Calculated properties

Calculations on the isolated neutral Ti–Lu diatomic system (lowest electronic state found, unrestricted calculation) with scalar-relativistic MP2 (remark: unlike r2SCAN's) yield a net number of unpaired spins (1.8 Å apart) of 1 and a net number of unpaired spins (2.2 Å apart) of 1.
Calculations on the isolated neutral Ta–Tl diatomic system (lowest electronic state found, unrestricted calculation) with scalar-relativistic r²SCAN yield a net number of unpaired spins (2 Å apart) of 6, a net number of unpaired spins (2.2 Å apart) of 6, a net number of unpaired spins (2.4 Å apart) of 6 and a net number of unpaired spins (2.6 Å apart) of 4.
With scalar-relativistic CCSD(T), we obtain for the isolated neutral I–Au diatomic system (lowest electronic state found, unrestricted calculation) (remark: unlike r2SCAN's) a net number of unpaired spins (0.6 Å apart) of 2, a net number of unpaired spins (0.7 Å apart) of 2 and a net number of unpaired spins (0.9 Å apart) of 2.
With scalar-relativistic r²SCAN, we obtain for the isolated neutral Y–Sb diatomic system (lowest electronic state found, unrestricted calculation) a net number of unpaired spins (1.4 Å apart) of 2, a net number of unpaired spins (1.5 Å apart) of 2, a net number of unpaired spins (1.6 Å apart) of 2, a net number of unpaired spins (2.2 Å apart) of 0.00 and a net number of unpaired spins (2.4 Å apart) of 0.00.
With scalar-relativistic MP2, we obtain for a homonuclear pair of neutral tin atoms in isolation (lowest electronic state found, unrestricted calculation) (remark: unlike r2SCAN's) a net number of unpaired spins (0.9 Å apart) of 2 and a net number of unpaired spins (2.2 Å apart) of 0.00.
Calculations on the isolated neutral As–Ba diatomic system (lowest electronic state found, unrestricted calculation) with scalar-relativistic ωB97M-V (remark: unlike r2SCAN's) yield a net number of unpaired spins (0.7 Å apart) of 1.
Calculations on the isolated neutral N–Te diatomic system (lowest electronic state found, unrestricted calculation) with scalar-relativistic r²SCAN yield a net number of unpaired spins (1.6 Å apart) of 1 and a net number of unpaired spins (1.8 Å apart) of 1.
Calculations on the isolated neutral H–Mo diatomic system (lowest electronic state found, unrestricted calculation) with scalar-relativistic r²SCAN yield a net number of unpaired spins (1.2 Å apart) of 5, a net number of unpaired spins (1.3 Å apart) of 5 and a net number of unpaired spins (1.4 Å apart) of 5.
With scalar-relativistic r²SCAN, we obtain for an isolated pair of neutral Ga and Te atoms (lowest electronic state found, spin-unrestricted) a net number of unpaired spins (1.4 Å apart) of 1, a net number of unpaired spins (1.5 Å apart) of 1, a net number of unpaired spins (1.6 Å apart) of 1, a net number of unpaired spins (1.8 Å apart) of 1, a net number of unpaired spins (2 Å apart) of 1 and a net number of unpaired spins (2.2 Å apart) of 1.
With scalar-relativistic MP2, we obtain for an isolated pair of neutral Rb and Au atoms (lowest electronic state found, spin-unrestricted) (remark: unlike r2SCAN's) a net number of unpaired spins (0.6 Å apart) of 0.00 and a net number of unpaired spins (0.7 Å apart) of 0.00.
Calculations on the isolated neutral N–Zn diatomic system (lowest electronic state found, unrestricted calculation) with scalar-relativistic r²SCAN yield a net number of unpaired spins (0.4 Å apart) of 1, a net number of unpaired spins (0.45 Å apart) of 1, a net number of unpaired spins (0.5 Å apart) of 1, a net number of unpaired spins (0.6 Å apart) of 1, a net number of unpaired spins (0.7 Å apart) of 1 and a net number of unpaired spins (0.8 Å apart) of 1.
Calculations on the isolated neutral Fe–Au diatomic system (lowest electronic state found, unrestricted calculation) with scalar-relativistic r²SCAN yield a net number of unpaired spins (0.8 Å apart) of 3, a net number of unpaired spins (0.9 Å apart) of 3, a net number of unpaired spins (1 Å apart) of 3, a net number of unpaired spins (1.1 Å apart) of 3, a net number of unpaired spins (1.2 Å apart) of 3 and a net number of unpaired spins (1.3 Å apart) of 3.
Calculations on an isolated pair of neutral Li and As atoms (lowest electronic state found, spin-unrestricted) with scalar-relativistic r²SCAN yield a net number of unpaired spins (0.1 Å apart) of 0.00, a net number of unpaired spins (0.125 Å apart) of 0.00, a net number of unpaired spins (0.15 Å apart) of 0.00, a net number of unpaired spins (0.2 Å apart) of 0.00, a net number of unpaired spins (0.25 Å apart) of 0.00 and a net number of unpaired spins (0.3 Å apart) of 0.00.
With scalar-relativistic r²SCAN, we obtain for an isolated pair of neutral Zr and In atoms (lowest electronic state found, spin-unrestricted) a net number of unpaired spins (1.3 Å apart) of 5, a net number of unpaired spins (1.4 Å apart) of 5, a net number of unpaired spins (1.5 Å apart) of 3, a net number of unpaired spins (1.6 Å apart) of 3, a net number of unpaired spins (1.8 Å apart) of 1 and a net number of unpaired spins (2 Å apart) of 3.
Calculations on the isolated neutral Li–Cd diatomic system (lowest electronic state found, unrestricted calculation) with scalar-relativistic r²SCAN yield a net number of unpaired spins (1.4 Å apart) of 1, a net number of unpaired spins (1.5 Å apart) of 1, a net number of unpaired spins (1.6 Å apart) of 1, a net number of unpaired spins (1.8 Å apart) of 1, a net number of unpaired spins (2 Å apart) of 1 and a net number of unpaired spins (2.2 Å apart) of 1.
Calculations on the isolated neutral Cl–Sr diatomic system (lowest electronic state found, unrestricted calculation) with scalar-relativistic r²SCAN yield a net number of unpaired spins (1.8 Å apart) of 1, a net number of unpaired spins (2 Å apart) of 1 and a net number of unpaired spins (2.2 Å apart) of 1.
With scalar-relativistic r²SCAN, we obtain for an isolated pair of neutral S and Fe atoms (lowest electronic state found, spin-unrestricted) a net number of unpaired spins (0.2 Å apart) of 0.00, a net number of unpaired spins (0.25 Å apart) of 2, a net number of unpaired spins (0.3 Å apart) of 2, a net number of unpaired spins (0.35 Å apart) of 2, a net number of unpaired spins (0.4 Å apart) of 2 and a net number of unpaired spins (0.45 Å apart) of 0.00.
Calculations on the isolated neutral Ti–Rh diatomic system (lowest electronic state found, unrestricted calculation) with scalar-relativistic r²SCAN yield a net number of unpaired spins (0.6 Å apart) of 3, a net number of unpaired spins (0.7 Å apart) of 1, a net number of unpaired spins (0.8 Å apart) of 1, a net number of unpaired spins (0.9 Å apart) of 1, a net number of unpaired spins (1 Å apart) of 1 and a net number of unpaired spins (1.1 Å apart) of 1.
With scalar-relativistic r²SCAN, we obtain for the isolated neutral Kr–Rh diatomic system (lowest electronic state found, unrestricted calculation) a net number of unpaired spins (1.4 Å apart) of 1, a net number of unpaired spins (1.5 Å apart) of 1, a net number of unpaired spins (1.6 Å apart) of 1, a net number of unpaired spins (1.8 Å apart) of 1, a net number of unpaired spins (2 Å apart) of 1 and a net number of unpaired spins (2.2 Å apart) of 1.
Calculations on the isolated neutral Ag–Pb diatomic system (lowest electronic state found, unrestricted calculation) with scalar-relativistic Hartree-Fock (remark: unlike r2SCAN's) yield a net number of unpaired spins (0.6 Å apart) of 3, a net number of unpaired spins (1.8 Å apart) of 3, a net number of unpaired spins (2 Å apart) of 3, a net number of unpaired spins (2.2 Å apart) of 3 and a net number of unpaired spins (2.4 Å apart) of 3.
Calculations on an isolated pair of neutral Sr and I atoms (lowest electronic state found, spin-unrestricted) with scalar-relativistic LDA (remark: unlike r2SCAN's) yield a net number of unpaired spins (1.1 Å apart) of 1 and a net number of unpaired spins (1.4 Å apart) of 1.
With scalar-relativistic ωB97M-V, we obtain for the isolated neutral Kr–Pd diatomic system (lowest electronic state found, unrestricted calculation) (remark: unlike r2SCAN's) a net number of unpaired spins (0.4 Å apart) of 2.
Calculations on the isolated neutral S–Mo diatomic system (lowest electronic state found, unrestricted calculation) with scalar-relativistic MP2 (remark: unlike r2SCAN's) yield a net number of unpaired spins (0.9 Å apart) of 0.00, a net number of unpaired spins (1.5 Å apart) of 2 and a net number of unpaired spins (1.6 Å apart) of 2.
Calculations on an isolated pair of neutral Co and In atoms (lowest electronic state found, spin-unrestricted) with scalar-relativistic Hartree-Fock (remark: unlike r2SCAN's) yield a net number of unpaired spins (1.5 Å apart) of 4, a net number of unpaired spins (1.6 Å apart) of 4 and a net number of unpaired spins (1.8 Å apart) of 6.
Calculations on the isolated neutral Tc–Os diatomic system (lowest electronic state found, unrestricted calculation) with scalar-relativistic MP2 (remark: unlike r2SCAN's) yield a net number of unpaired spins (0.35 Å apart) of 3.
With scalar-relativistic r²SCAN, we obtain for the isolated neutral N–Ca diatomic system (lowest electronic state found, unrestricted calculation) a net number of unpaired spins (0.35 Å apart) of 1, a net number of unpaired spins (0.4 Å apart) of 1, a net number of unpaired spins (0.45 Å apart) of 1, a net number of unpaired spins (0.6 Å apart) of 1, a net number of unpaired spins (0.7 Å apart) of 1 and a net number of unpaired spins (0.8 Å apart) of 1.
With scalar-relativistic r²SCAN, we obtain for the isolated neutral Y–Hf diatomic system (lowest electronic state found, unrestricted calculation) (remark: spin-contaminated, so the true ground state's may differ) a net number of unpaired spins (2.4 Å apart) of 3.
Calculations on the isolated neutral B–Ne diatomic system (lowest electronic state found, unrestricted calculation) with scalar-relativistic CCSD(T) (remark: less sure, as one determinant describes the pair poorly; unlike r2SCAN's) yield a net number of unpaired spins (0.35 Å apart) of 1.
With scalar-relativistic r²SCAN, we obtain for the isolated neutral Cr–Os diatomic system (lowest electronic state found, unrestricted calculation) a net number of unpaired spins (1.3 Å apart) of 2, a net number of unpaired spins (1.4 Å apart) of 2, a net number of unpaired spins (1.5 Å apart) of 2 and a net number of unpaired spins (1.6 Å apart) of 2.
Calculations on the isolated neutral Sr–Hg diatomic system (lowest electronic state found, unrestricted calculation) with scalar-relativistic Hartree-Fock (remark: unlike r2SCAN's) yield a net number of unpaired spins (2.6 Å apart) of 2.
Calculations on the isolated neutral Ga–W diatomic system (lowest electronic state found, unrestricted calculation) with scalar-relativistic ωB97M-V (remark: unlike r2SCAN's) yield a net number of unpaired spins (1.1 Å apart) of 1.
With scalar-relativistic MP2, we obtain for the isolated neutral O–Ca diatomic system (lowest electronic state found, unrestricted calculation) (remark: unlike r2SCAN's) a net number of unpaired spins (0.4 Å apart) of 2 and a net number of unpaired spins (0.45 Å apart) of 2.